Simulation summary

1. Al4Sb3As (space group P-43m), neutral As interstitial, 32-atom cell: BLYP (remark: doubtful: the moment doesn't fit the electron count, so bands are partly filled on this k-mesh) net spin moment of the cell 0.881 μB, largest spin moment on one atom 0.192 μB
2. nickel gallium sulfide (NiGa$_{2}$S$_{4}$), neutral nickel vacancy in a sheet, calculated in a cell of 28 atoms: r²SCAN net spin moment of the cell 4 μB, largest spin moment on one atom 1.100 μB
3. Sn2GeSi3N8 (space group Pm), neutral Sn vacancy (site 2 of 2), 28-atom cell: GGA-PBE net spin moment of the cell 4 μB, largest spin moment on one atom 0.550 μB
4. NiBrI (space group R3m, no. 160), iodine-site selenium, 1 in every 8 substituted: PBE+D3(BJ) (remark: doubtful: the moment doesn't fit the electron count, so bands are partly filled on this k-mesh) net spin moment of the cell 0.774 μB, largest spin moment on one atom 1.234 μB
5. SnHf$_{2}$SiO$_{8}$ (space group I-4m2, no. 119), hafnium-site yttrium (4-fold site), 1 in every 4 substituted: LAK net spin moment of the cell 1 μB, largest spin moment on one atom 0.082 μB
6. AlGaInP$_{3}$ (space group Imm2, no. 44), neutral indium vacancy, calculated in a cell of 30 atoms: r²SCAN net spin moment of the cell 1.074 μB, largest spin moment on one atom 0.156 μB
7. rock-salt BaS (space group Fm-3m), neutral Ba vacancy, 32-atom cell: GGA-PBEsol (remark: doubtful: the moment doesn't fit the electron count, so bands are partly filled on this k-mesh) net spin moment of the cell 1.403 μB, largest spin moment on one atom 0.221 μB
8. SnCdF$_{6}$ (space group R-3, no. 148), neutral cadmium antisite on the tin site, (0001)-oriented, in-plane biaxial strain of +1.2%, supercell size 32 atoms: GGA-PBEsol (remark: doubtful) net spin moment of the cell 2 μB
9. AlCuSi$_{2}$O$_{6}$ (space group C2/c, no. 15), aluminum-site mercury, 1 in every 4 substituted: GGA-PBEsol (remark: doubtful: the moment doesn't fit the electron count, so bands are partly filled on this k-mesh) net spin moment of the cell 0.875 μB, largest spin moment on one atom 0.332 μB
10. gold(I) bromide (AuBr), bromine-site tellurium in a sheet, Te doping level: 5.56%: GGA-PBEsol (remark: doubtful: the cells may differ in a second way, such as a distortion that only some of them made, so their differences needn't come from the stated change) net spin moment of the cell 1 μB, largest spin moment on one atom 0.216 μB
11. cubic barium zirconate (space group Pm-3m, no. 221), zirconium-site iron, 1 in every 8 substituted: GGA-PBEsol net spin moment of the cell 4.002 μB, largest spin moment on one atom 3.288 μB
12. In2GaAl3P6 (space group Cm), neutral P vacancy (site 4 of 4), 36-atom cell: r²SCAN (remark: doubtful) net spin moment of the cell 0.444 μB, largest spin moment on one atom 0.053 μB
13. Mo2S3Se (space group P3m1), neutral Mo-on-S antisite (site 3 of 3), 24-atom cell: GGA-PBEsol (remark: doubtful) net spin moment of the cell 2 μB, largest spin moment on one atom 1.357 μB
14. AlBNP (space group R3m), neutral P interstitial, 28-atom cell: B3LYP (remark: doubtful) net spin moment of the cell 0.000 μB, largest spin moment on one atom 0.000 μB
15. zirconium silicate (ZrSiO$_{4}$) (space group C2, no. 5), silicon-site gallium, Ga doping level: 16.7%: GGA-PBE net spin moment of the cell 1 μB, largest spin moment on one atom 0.490 μB
16. manganese telluride (MnTe) (space group Cmc2$_{1}$, no. 36), neutral manganese antisite on the tellurium site, calculated in a cell of 32 atoms: r²SCAN net spin moment of the cell 3 μB, largest spin moment on one atom 4.473 μB
17. Be$_{4}$TeO$_{7}$ (space group F-43m, no. 216), neutral tellurium vacancy, calculated in a cell of 48 atoms: GGA-PBEsol (remark: doubtful) net spin moment of the cell 6.001 μB
18. CdI2-type magnesium chloride, magnesium-site silver, 1 in every 9 substituted: PBE+D3(BJ) net spin moment of the cell 1 μB, largest spin moment on one atom 0.335 μB
19. SiGeO4 (space group P1), neutral Si vacancy (site 2 of 2), 24-atom cell: GGA-PBE net spin moment of the cell 4 μB, largest spin moment on one atom 0.821 μB
20. graphite (C) (space group P63/mmc), neutral C vacancy (site 2 of 2), 36-atom cell: rVV10 (remark: doubtful: the moment doesn't fit the electron count, so bands are partly filled on this k-mesh) net spin moment of the cell 1.578 μB, largest spin moment on one atom 0.163 μB
21. Hf$_{2}$SrBaO$_{6}$ (space group Cmmm, no. 65), hafnium-site iron, Fe doping level: 12.5%: GGA-PBEsol net spin moment of the cell 2.002 μB, largest spin moment on one atom 1.724 μB
22. RbCs$_{3}$Br$_{2}$I$_{2}$ (space group R-3m, no. 166), neutral iodine vacancy, calculated in a cell of 32 atoms: DFT-LDA (remark: doubtful: the moment doesn't fit the electron count, so bands are partly filled on this k-mesh) net spin moment of the cell 0.552 μB, largest spin moment on one atom 0.067 μB
23. GeC7 (space group P-43m), Ca substituting for Ge, 1 in 8: GGA-PBEsol net spin moment of the cell 2 μB, largest spin moment on one atom 0.169 μB
24. MgCdTe$_{2}$ (space group P3m1, no. 156), tellurium-site antimony (next to 1 Cd and 3 Mg), 1 in every 18 substituted: r²SCAN0 (remark: doubtful) net spin moment of the cell 1 μB
25. Ga$_{3}$In$_{2}$Sb$_{5}$ (space group Cm, no. 8), neutral gallium vacancy (site 2 of 3), calculated in a cell of 30 atoms: PBEsol+D3(BJ) (remark: doubtful: the moment doesn't fit the electron count, so bands are partly filled on this k-mesh) net spin moment of the cell 1.195 μB, largest spin moment on one atom 0.175 μB
26. wurtzite gallium nitride (space group P6$_{3}$mc, no. 186), gallium-site tantalum, +0.75% (0001) epitaxial strain, dopant fraction 1/18: GGA-PBE (remark: doubtful: the moment doesn't fit the electron count, so bands are partly filled on this k-mesh) net spin moment of the cell 1.245 μB, largest spin moment on one atom 0.388 μB
27. SnGe5N8 (space group Pm), neutral Ge vacancy (site 1 of 5), 28-atom cell: DFT-LDA net spin moment of the cell 3.999 μB, largest spin moment on one atom 0.642 μB
28. CuAu-I ordered GaInAs$_{2}$, neutral indium vacancy, calculated in a cell of 32 atoms: GGA-PBE (remark: doubtful: the moment doesn't fit the electron count, so bands are partly filled on this k-mesh) net spin moment of the cell 0.773 μB, largest spin moment on one atom 0.105 μB
29. Hf$_{3}$SrBa$_{2}$O$_{9}$ (space group Cmmm, no. 65), oxygen-site nitrogen (site 4 of 4), 1 in every 18 substituted: GGA-PBE net spin moment of the cell 1 μB, largest spin moment on one atom 0.593 μB
30. Zn$_{6}$SSe$_{3}$Te$_{2}$ (space group P3m1, no. 156), neutral zinc vacancy (site 5 of 6), calculated in a cell of 36 atoms: GGA-PBE (remark: doubtful: the moment doesn't fit the electron count, so bands are partly filled on this k-mesh) net spin moment of the cell 0.691 μB, largest spin moment on one atom 0.104 μB
31. orthorhombic potassium niobate, neutral potassium vacancy, calculated in a cell of 30 atoms: GGA-PBEsol (remark: doubtful) net spin moment of the cell 0.328 μB, largest spin moment on one atom 0.031 μB
32. ZnMg$_{5}$O$_{6}$ (space group P2/m, no. 10), oxygen-site nitrogen (site 3 of 4), N doping level: 8.33%: RPBE net spin moment of the cell 1 μB, largest spin moment on one atom 0.208 μB